Simulation summary

DFT (PBEsol) run on SiC in R-3m, (11-20) slab, thickness t = 9.2 Å finished: electron work function = 4.9 eV; vs experimental value: SiC (phase not stated): work function = 4.4 eV